Simulation summary

At the r²SCAN shifted to the HSE06 gap level, cesium thallium mercury fluoride (Cs2TlHg2F7) (I4/mmm) shows a lowest photon energy with direct absorption coefficient α_dir ≥ 1 μm⁻¹ of 4.76 eV, a theoretical absorption onset relative to the band gap of 1.18 eV, a lowest photon energy with direct absorption coefficient α_dir ≥ 10 μm⁻¹ of 5.42 eV, an α at 589 nm (direct transitions only) of 0.00 per μm and an ideal PCE at 0.5 μm absorber thickness (direct transitions only) of 0.0 %.

According to DFT (r2SCAN), the Mössbauer hyperfine parameters of 193Ir in calcium iridium palladium arsenide (Ca2Ir3PdAs4) (P-4m2) has an average isomer shift relative to Ir metal of -0.04 mm/s.

At the r²SCAN+rVV10 level, barium iridium arsenide (BaIrAs) (P213) shows an absolute value of the nuclear quadrupole coupling constant of arsenic of 53.2 MHz and a highest As NQR frequency of 26.6 MHz.

At the DFT (r2SCAN) level, Mn2Co2Pd2GaAl (P-4m2) shows an enthalpy of formation of -0.47 eV per atom.

According to hybrid DFT (HSE06), cesium platinum protactinium oxide (Cs2Pt3PaO12) (R-3m) has a theoretical bandgap of 0.00 eV.

At the hybrid DFT (HSE06) level, O2F (Cm) shows a theoretical lowest direct bandgap of 3.90 eV.

According to hybrid DFT (HSE06), lutetium yttrium oxide (Lu11Y5O24) (C2) has a theoretical lowest direct bandgap of 5.53 eV, a theoretical electronic band gap Eg with SOC included of 5.50 eV and a theoretical minimum direct band gap with spin-orbit coupling of 5.50 eV.

According to r²SCAN+rVV10, C17H15NS (P21) has an average net Bader charge per C atom of 0.02 e, an average net Bader charge per H atom of 0.05 e, an average net Bader charge per N atom of -1.31 e and an average net Bader charge per S atom of 0.29 e.